{"compound": "initially bare Si0.5Ge0.5(100)-p(2×2) with buckled dimers after adsorption of 13.1 F per nm²", "system": "removal of one surface atom as SiF3(g), A = 1.23 nm² per surface cell", "method": "RPBE//r2SCAN+rVV10", "remark": "not checked against measurements; a rebuilt layer, which a real surface needn't reach; an upper bound; one random arrangement of the alloy", "removal energy at the easiest site found, with any ligands taken from the surface [eV]": 2.36}
{"compound": "diamond(100)-(2×1), with one H on each dimer atom, after replacing 1.0 H per nm² by Cl", "system": "removal of one surface atom as CCl(g), A = 1.01 nm² per surface cell", "method": "HSE06//r2SCAN+rVV10", "remark": "not checked against measurements; an upper bound", "removal energy at the easiest site found, with any ligands taken from the surface [eV]": 9.50}
{"compound": "cubic TaN(100), bare before modification, with each of 5.2 N per nm² replaced by 2 O", "system": "removal of one surface atom as TaO2(g), A = 0.77 nm² per surface cell", "method": "RPBE//r2SCAN+rVV10", "remark": "not checked against measurements; a rebuilt layer, which a real surface needn't reach; an upper bound; r2SCAN+rVV10's magnetism here may be an artefact; the slab may be too thin; the starting surface has a lower form", "removal energy at the easiest site found, with any ligands taken from the surface [eV]": 7.34}
{"compound": "α-quartz SiO2(0001) after exchange of 1.4 O/nm² for F at a F:O ratio of 2:1, starting from the bare siloxane termination", "system": "removal of one surface atom as SiF4(g), A = 1.44 nm² per surface cell", "method": "HSE06//r2SCAN+rVV10", "remark": "not checked against measurements; an upper bound", "removal energy at the easiest site found, with any ligands taken from the surface [eV]": 5.90}
{"compound": "HBr-treated bixbyite Y2O3(111) (bare before treatment, 3.1 HBr/nm² adsorbed)", "system": "removal of one surface atom as YBr3(g), A = 1.94 nm² per surface cell", "method": "r2SCAN+rVV10", "remark": "not checked against measurements; a rebuilt layer, which a real surface needn't reach; an upper bound", "removal energy at the easiest site found, with any ligands taken from the surface [eV]": 7.95}
{"compound": "clean adatom/rest-atom reconstructed Si(111)-(2×2) after uptake of 5.9 HBr/nm²", "system": "removal of one surface atom as SiHBr2(g), A = 1.53 nm² per surface cell", "method": "HSE06//r2SCAN+rVV10", "remark": "not checked against measurements; a rebuilt layer, which a real surface needn't reach; an upper bound", "removal energy at the easiest site found, with any ligands taken from the surface [eV]": 2.53}
{"compound": "initially bare Au(111), after adsorbing 13.7 F per nm²", "system": "removal of one surface atom as AuF(g), 0.87 nm² cell", "method": "rev-vdW-DF2//r2SCAN+rVV10", "remark": "not checked against measurements; a rebuilt layer, which a real surface needn't reach; an upper bound", "removal energy at the easiest site found, with any ligands taken from the surface [eV]": 2.83}
{"compound": "initially bare monoclinic WO3(001), after adsorbing 1.8 HF per nm²", "system": "removal of one surface atom as H2O(g), 1.08 nm² cell", "method": "r2SCAN+rVV10", "remark": "not checked against measurements; an upper bound", "removal energy at the easiest site found, with any ligands taken from the surface [eV]": 1.40}
{"compound": "initially bare Rh(100), after adsorbing 7.0 I per nm²", "system": "removal of one surface atom as RhI3(g), 1.15 nm² cell", "method": "rev-vdW-DF2//r2SCAN+rVV10", "remark": "not checked against measurements; an upper bound; its electronic state is in doubt; r2SCAN+rVV10's magnetism here may be an artefact", "removal energy at the easiest site found, with any ligands taken from the surface [eV]": 6.34}
{"compound": "initially bare Si-Co-Si-trilayer-terminated CoSi2(111) after adsorption of 12.8 Cl per nm²", "system": "removal of one surface atom as SiCl4(g), A = 1.10 nm² per surface cell", "method": "rev-vdW-DF2//r2SCAN+rVV10", "remark": "not checked against measurements; a rebuilt layer, which a real surface needn't reach; an upper bound", "removal energy at the easiest site found, with any ligands taken from the surface [eV]": 0.69}
{"compound": "GaN(0001) with three F for every four top Ga atoms, after adsorption of 1.0 HF per nm²", "system": "removal of one surface atom as GaF3(g), A = 1.05 nm² per surface cell", "method": "r2SCAN+rVV10", "remark": "not checked against measurements; an upper bound; the polar slab has an unscreened field", "removal energy at the easiest site found, with any ligands taken from the surface [eV]": 6.02}
{"compound": "pristine rutile GeO2(110) after adsorption of 8.4 HBr/nm²", "system": "removal of one surface atom as H2O(g), A = 1.07 nm² per surface cell", "method": "HSE06//r2SCAN+rVV10", "remark": "not checked against measurements; a rebuilt layer, which a real surface needn't reach; an upper bound; sensitive to the slab's thickness", "removal energy at the easiest site found, with any ligands taken from the surface [eV]": 0.71}